{"formula": "Si0.5Ge0.5(001)/SiO2 heterostructure with the Si0.5Ge0.5 epitaxially strained to Si", "case": "O atom (bonded to 2 Si at 1.62 to 1.65 Å with an angle of 150°; 3.2 Å from the defect's centre; 0.7 Å into the amorphous SiO2 from the interface) at a Si dangling bond (backed by three O) (charge 0; spin moment 1 μB; 3.2 Å into the amorphous SiO2 from the interface) in a stack", "xc": "HSE06 ΔSCF", "remark": "atoms' shifts narrowly missed their lab check; one small model of the interface; the alloy is an ordered stand-in; the mean of any spin-split line", "O 1s binding energy shift relative to the average inside the defect-free amorphous SiO2 [eV]": -0.62}
{"formula": "a-InGaZnO4 obtained at a quenching rate of 3 K ps⁻¹", "case": "O atom (bonded to 2 In and 2 Zn; 2.64 Å from the defect) at an O vacancy holding one H (charge +1; as H on metal; the missing O was bonded to 2 In and 2 Zn; nearest metals Zn at 1.9 Å, In at 2.0 Å, Zn at 2.3 Å, In at 2.4 Å and Ga at 3.4 Å)", "xc": "LAK on r2SCAN geometries", "remark": "such values missed their lab check; a learned potential made the glass; the sign means little, as η is near 1", "¹⁷O quadrupole coupling C_Q (eQV_zz/h) [MHz]": 1.76}
{"formula": "HF2⁻ attack on the Si-O bond of the SiF3-OAl(OH)3⁻ cluster, a model of Al silicate, in water", "case": "3 additional explicit water molecules, 1 M etchant, associative mechanism", "xc": "ωB97M-V/SMD//B3LYP-D4", "remark": "this method missed its lab check; continuum solvation is poor at so high a charge; another path, with a much lower barrier, may be taken instead; the metal has fewer neighbors than in many solids, so may react far more easily than its film; the metal may hold too few waters; forms with a further bridge, which can be much lower, were left out", "gas-phase electronic contribution to ΔG‡ at 25 °C [kJ mol⁻¹]": 152.3, "continuum solvation contribution to ΔG‡ at 25 °C [kJ mol⁻¹]": -197.9, "contribution of the zero-point energy change to the free energy of activation at 25 °C [kJ mol⁻¹]": 17.4, "thermal enthalpy correction to ΔG‡ (excluding ZPE) at 25 °C [kJ mol⁻¹]": -5.2, "-TΔS term in the Gibbs free energy barrier at 25 °C [kJ mol⁻¹]": 68.7}
{"formula": "O interstitial near the interface of SiO2 and Si0.75Ge0.25(110) strained to Si", "case": "0.3 Å deep in Si0.75Ge0.25 from interface 1, bonded to 2 Si in the 0 charge state and to 2 Si in the -2 state", "xc": "hybrid DFT (HSE06)", "remark": "one site in one model; one charge is only metastable; its rebonding leaves an atom further out short of a bond; this method missed its lab check", "trap energy ET − EV for the 0/-1 transition, with respect to the Si0.75Ge0.25 valence band [eV]": 3.96, "E_CBM(Si0.75Ge0.25) − ε(0/-1) [eV]": -3.06, "thermodynamic transition level ε(0/-1) relative to the valence band maximum of amorphous SiO2 [eV]": 7.77, "trap depth below the conduction band of amorphous SiO2, 0/-1 transition [eV]": -0.29, "trap energy ET − EV for the -1/-2 transition, with respect to the Si0.75Ge0.25 valence band [eV]": 0.92, "E_CBM(Si0.75Ge0.25) − ε(-1/-2) [eV]": -0.02}
{"formula": "lone manganese adatom on monolayer MoSe2", "xc": "transition-state theory on rev-vdW-DF2 with r2SCAN+rVV10's prefactor", "remark": "the same calculation in r2SCAN+rVV10 missed its lab check on barriers; a closer site of lower spin may have been missed", "single-path hopping rate in the most favourable direction at 25 °C [s⁻¹]": 3.5e+09, "single-path hopping rate in the most favourable direction at 100 °C [s⁻¹]": 1.5e+10, "single-path hopping rate in the most favourable direction at 250 °C [s⁻¹]": 7.3e+10, "single-path hopping rate in the most favourable direction at 400 °C [s⁻¹]": 1.8e+11}
{"formula": "pristine Cu2O(111)", "case": "C atom (in C2H5Zn; bonded to 3 H and C, and to Cu of the surface) of reacted ZnEt2 (split into C2H5Zn (on Cu and O) and C2H5O (with O from the slab, with no bond to the surface)), 0.81 nm⁻² coverage", "xc": "PBEsol ΔSCF on r2SCAN+rVV10 geometries", "remark": "not checked against measurements; another termination may be more stable; the surface is metastable, as it has a lower form; includes a rearrangement of the slab; other products may be lower", "shift in C 1s core-electron binding energy from that of C bonded to 3 H and C in gas-phase ZnEt2 [eV]": -0.19}
{"formula": "a-In–Ga–Zn–O with cation ratio In:Ga:Zn = 2:3:1", "case": "O atom (of a hydroxyl; neighbours Ga at 1.94 Å (which has 5 O), Zn at 2.04 Å (6 O); H at 0.981 Å; 0.98 Å from the defect) at interstitial H (charge -1; as a hydroxyl; nearest metals Ga at 2.4 Å, Zn at 2.6 Å, In at 2.8 Å, Ga at 3.0 Å and Ga at 3.1 Å)", "xc": "HSE06 ΔSCF on r2SCAN geometries", "remark": "a learned potential made the glass; metals trap two of the electrons, and in HSE06 such forms are almost never as stable as charge +1; includes a lasting rearrangement of the glass; without the cell's charged background, about 0.2 eV higher per unit of positive charge", "core-electron binding energy shift ΔCEBE of O 1s from the O mean in the defect-free film [eV]": 0.65}
{"formula": "alpha-cristobalite SiO2 (101) surface carrying 4.9 × 10¹⁴ single silanols/cm²", "case": "band of the Si-O stretch of OH bonded to Si and Zr (one mode per cell) at the reacting site before the step Zr-O-H* + HfCl4 → Zr-O-HfCl3* + HCl (earlier: ZrCl4 binds at O-H and loses Cl as HCl, then H2O replaces the grafted group's Cl with OH, releasing HCl (three times)), A_cell = 1.6 nm²", "xc": "DFT (PBEsol)", "remark": "not checked against measurements; rough, from few k-points", "IR intensity per cell summed over both in-plane directions [km/mol]": 170}
{"formula": "Ge(100)-(2×1), with one OH and one H on each dimer, and every OH on the same side of the row", "case": "I atom (bonded to Ge of the surface) of reacted SiH2I2 (split into H3IO2Si (with H2O2 from the slab, with no bond to the surface), H (on Ge) and I (on Ge)), coverage 0.78 per nm²", "xc": "r2SCAN on r2SCAN+rVV10 geometries", "remark": "other products may be lower", "Q_Bader of I (ground state) [e]": -0.39, "Bader charge of I with the core hole (hole charge included) [e]": 0.16, "number of electrons gained by the adsorbate on core-hole formation from Bader analysis, which overestimates the charge transfer": 0.41}
{"formula": "wurtzite gallium nitride", "sg": "P63mc", "case": "nearest-neighbor N_i–Ge_Ga pair, charge +1, spin 1/2, about C1 symmetry, nucleus: Ga with 4 N at 1.90 to 1.93 Å, 1.9 Å from the atom with the most spin", "xc": "hybrid DFT (HSE06)", "remark": "the isotropic part lacks core polarization", "smallest-magnitude principal value of the ⁶⁹Ga hyperfine tensor [MHz]": -4.12, "⁶⁹Ga principal hyperfine coupling constant (second largest in magnitude) [MHz]": -5.76, "largest-magnitude principal value of the ⁶⁹Ga hyperfine tensor [MHz]": 21.4}
{"formula": "Si diffusion along the Σ5 (001) twist grain boundary in fcc Rh", "xc": "DFT (r2SCAN)", "remark": "this method missed its lab check", "diffusion activation energy along [310], including any defect formation [eV]": 1.73, "diffusion activation energy along [-130], including any defect formation [eV]": 1.73, "minimum activation energy over directions, referenced to bulk diffusion [eV]": -1.12, "Ea,gb(min) − Ea,bulk + ΔE_seg [eV]": -1.68}
{"formula": "4H-silicon carbide", "sg": "P63mc", "case": "As_i, 4H polytype, neutral, 1 unpaired electron, direction-averaged", "xc": "PBEsol (partly with r2SCAN force constants) + T-matrix and Boltzmann transport", "remark": "the same calculation in r2SCAN missed its lab check; leaves out scattering by the defect's spin or reorientation; rough, as it's largely extrapolated to long waves; from a small supercell, whose images affect the defect strongly; rough, as a distortion around the defect is nearly unstable", "κL at 300 K with 1 × 10²¹ defects/cm³ [W m-1 K-1]": 44.7}
{"formula": "MoS2", "case": "recoiling S atom, 2H polytype, bonded to 3 Mo, 150-atom cell at 0 K, at r2SCAN+rVV10's lattice, kicked along [-0.18 -0.82 1 0.12], 50° from pointing at a bonded neighbour, on a line that passes 0.8 Å from the Mo atom 3.9 Å ahead, one trajectory after a recoil of 24.8 eV", "xc": "r2SCAN molecular dynamics", "PKA displacement at t = 441.32 fs [Å]": 4.90, "PKA displacement at t = 662.51 fs [Å]": 3.78}
{"formula": "thermal ALD of TiSi2 on Si/Ti-terminated C54-TiSi2(131) (axes a < b < c) from Ti(N(CH3)2)2Cl2, then SiH2I2", "case": "doses: 10 Pa for 2 s then 100 Pa for 10 s, with 5 s purges", "xc": "a mean-field microkinetic model on optB88-vdW//rev-vdW-DF2 (worse than guessing on published processes)", "remark": "this model missed its lab check; growth from the precursor alone may be false; the model has no sink for the precursor's carbon, so any that stays limits growth; some by-products' volatility is assumed; saturation is unsure, as dense layers rebuild the surface; no growth of TiSi2, with solid SiC favoured; that may be false, as this functional puts deposition too far uphill", "net areal density of Si atoms added per cycle at 100 °C [atoms/nm²]": 0.00, "net areal density of Ti atoms added per cycle at 100 °C [atoms/nm²]": 0.00}
{"formula": "cubic SrTiO3 (Pm-3m) with a 3.7% Sb fraction on the Ti sublattice (6.2×10²⁰ cm⁻³)", "case": "periodic dopants in charge state q = 0, undoped lattice parameters from r2SCAN, w/o SOC", "xc": "DFT (r2SCAN)", "remark": "not checked against measurements; forms that distort the whole host were lower", "dopant-induced VB edge shift (host-core reference) [eV]": -0.047, "unfolded spectral weight of the valence band maximum [%]": 100, "Sb-projected weight of the valence-band edge [%]": 0.0, "CBM shift upon doping, with host-core alignment [eV]": 0.062, "spectral weight PKm(k) of the conduction band edge state [%]": 92, "Sb character at the bottom of the conduction band [%]": 0.1}
{"formula": "β-phase Ga2O3 (010) facet with a hydroxyl layer of 5.8 terminally bound and 5.8 bridge-bonded OH per nm²", "case": "C atom (in C8H24N4Ta; bonded to 3 H and N; one of 8 alike) of the adsorbed product of the step O-H* + Ta(NMe2)5 → O-Ta(NMe2)4* + HNMe2, 0.73 nm⁻² coverage", "xc": "r2SCAN ΔSCF on r2SCAN+rVV10 geometries", "remark": "its lab check passed, but had no case like this; the product may have lower forms", "BE(C 1s) relative to E_vac of the surface prior to adsorption (single-line experimental calibration) [eV]": 290.19}
{"formula": "zinc-blende ZnSe", "sg": "F-43m", "case": "Ir on Zn's site", "xc": "DD-RSH-CAM", "free-to-bound emission linewidth at 300 K (electron capture in charge state +1) [eV]": 0.32}
{"formula": "single Ga atom adsorbed on TiN(111) with a monolayer of NH in the positions the next N layer would occupy", "xc": "RPBE", "remark": "the same calculation in r2SCAN+rVV10 missed its lab check on barriers; an idealized termination", "lowest hopping diffusion barrier [eV]": 0.318}
{"formula": "fcc Cu Σ7(111) twist GB with a solute Mg atom", "case": "lowest-energy site, one solute atom per 1.16 nm²", "xc": "DFT (r2SCAN)", "distance between the magnesium solute and its closest copper neighbor [Å]": 2.40, "Bader charge of solute Mg [e]": 1.59, "V_Voronoi of the Mg solute [Å³]": 13.1}
{"formula": "hydroxylated α-Al2O3(0001) (15.3 bridging OH/nm²)", "case": "C atom (in a molecule with no bond to the surface; bonded to 3 H and C; one of 6 alike) of intact adsorbed SiH2(NHtBu)2, 0.73 nm⁻² coverage", "xc": "HSE06 ΔSCF on r2SCAN+rVV10 geometries", "remark": "not checked against measurements", "core-level C 1s binding-energy shift (relative to C bonded to 3 H and C in gaseous SiH2(NHtBu)2) [eV]": -0.73}
{"formula": "GaAl3P4", "sg": "P-43m", "case": "Zn on Al's site, an ordered alloy", "xc": "HSE06 + a hydrogenic model with r2SCAN's band mass", "remark": "not converged with the cell's size; not checked against measurements", "acceptor level (-/0) above Ev [eV]": 0.12, "acceptor level (-/0) below Ec [eV]": 2.19}
{"formula": "a-In–Ga–Zn–O with cation ratio In:Ga:Zn = 4:1:1", "case": "O atom (bonded to 2 In and 1 Zn; 3.12 Å from the defect) at an O vacancy holding one H (charge +1; as H on metal; the missing O was bonded to 3 In and 1 Zn; nearest metals In at 2.2 Å, In at 2.3 Å, Zn at 2.5 Å, In at 2.6 Å and Ga at 3.3 Å)", "xc": "DFT (r2SCAN)", "remark": "such values missed their lab check; a learned potential made the glass", "¹⁷O quadrupole coupling C_Q (eQV_zz/h) [MHz]": 5.40, "electric-field-gradient (EFG) asymmetry η": 0.55}
{"formula": "Nb solute atom at the [1-10]-axis Σ11 symmetric tilt CSL boundary on the (113) plane of fcc Ir", "case": "one solute per 0.86 nm² of boundary area", "xc": "RPBE", "remark": "only its sign in r2SCAN was checked against measurements", "Rice-Wang ΔW_sep per solute, most favorable free-surface site on either side of the fracture (< 0 embrittling) [eV]": 0.06}
{"formula": "decomposition of SiH2I2* to SiHI2* + H* over Co/Si-terminated CoSi(100) in the presence of coadsorbed PF3 (4.3 nm⁻²)", "case": "lateral cell area: 1.17 nm²", "xc": "harmonic transition-state theory on optB88-vdW//rev-vdW-DF2", "remark": "the same calculation in rev-vdW-DF2 missed its lab check on clean surfaces' barriers", "log10 of the forward rate constant in s⁻¹ at 200 °C": 8.0, "log10 of the forward rate constant in s⁻¹ at 300 °C": 8.8, "log10 of the forward rate constant in s⁻¹ at 400 °C": 9.3, "300 °C reverse rate constant per site at unit coverages, log10(k/s⁻¹)": 9.1, "log10 γ (reaction probability per gas-phase collision with the surface, no blocking by the layer, 300 °C)": -0.1}